Computed values

When a neutral Al vacancy (site 2 of 2) in BaPbAl4Te8 (P422) (28-atom cell) is calculated with GGA-PBE, the mean radial displacement of the defect's first coordination shell (positive outward) is -0.248 Å and the largest displacement magnitude among host-lattice atoms is 0.705 Å.
When an antimony-on-sulfur substitution in wurtzite cadmium sulfide (P63mc, no. 186) (substituted fraction x = 1/18) is calculated with WC, the largest local magnetic moment (spin contribution) is 0.410 Bohr magnetons.
When the (11-20) CdZnTe2 surface (R3m, no. 160) (4.4 Å thick) is calculated with GGA-PBEsol, the E_vac − E_CBM is 3.22 eV.
When ScAl3N4 (P3m1, no. 156) is calculated with GGA-PBEsol, the lattice constant a is 3.199 Å, the c is 10.24 Å, the ρ is 3.329 g/cm3, the ⟨dNN⟩ is 1.916 Å and the mean bond length at the Sc site for 4-fold coordination is 2.033 Å.
We ran HSE on a neutral Al vacancy (site 3 of 4) in Al4As3Bi (P3m1) (32-atom cell) (remark: doubtful) and found that its net magnetic moment of the simulation cell (spin only) is 1 Bohr magnetons.
We ran GGA-PBEsol on As substituting for Te in ZnTe (F-43m) (1 in 16) and found that its lattice constant a is 6.031 Å, its doped-site bond distance d_avg, averaged over the 4 nearest neighbours is 2.395 Å and its relative change in volume per atom is -1.711 %.
When In2GaAl2P5 (R3m, no. 160) is calculated with PET-MAD-S 1.6 (machine-learned potential), the heat of formation is -0.52 eV/atom.
We ran r2SCAN+D3(BJ) on a sheet of 10H-PbI2 (P3m1) (3 layers) and found that its E_vac − E_CBM is 3.77 eV.
We ran GGA-PBE on a cadmium-on-copper substitution in Cu2NiTi3S8 (R-3m, no. 166) (substituted fraction x = 1/4) and found that its lattice constant a is 7.079 Å, its c is 17.64 Å, its doped-site bond distance d_avg, averaged over the 4 nearest neighbours is 2.461 Å and its relative change in volume per atom is 3.406 %.
We ran GGA-PBEsol on WMo3C4 (Imm2, no. 44) and found that its lattice constant a is 2.893 Å, its lattice constant b is 11.24 Å and its c is 5.011 Å.
When Ag2NiSn (P4/nmm, no. 129) is calculated with PET-OMat-S (machine-learned potential), the heat of formation is -0.03 eV/atom.
We ran MACE-MPA-0 (machine-learned potential) on Mo substituting for Nb in SbNbTe4 (P2/m) (1 in 4) (remark: doubtful: it relaxed to a cell whose proportions differ from the given one's by over 8%) and found that its ΔE_sub is 0.94 eV.